Calculated properties

| formula | case | theory | remark | infrared intensity (per cell, field normal to the surface) [km/mol] |
|---|---|---|---|---|
| α-cristobalite SiO2(101) surface with 4.9 single silanol groups per nm² | band of the symmetric Si-C stretch of CH3 bonded to Si (one mode per cell) at the reacting site after the step Hf-O-H* + SiMe3(NMe2) → Hf-O-SiMe3* + HNMe2 (earlier: HfCl4 binds at O-H and loses Cl as HCl, then H2O replaces the grafted group's Cl with OH, releasing HCl (three times)), cell area 1.6 nm² | rev-vdW-DF2 | not checked against measurements; another conformer than in r2SCAN+rVV10; the product may have lower forms | 1.0 |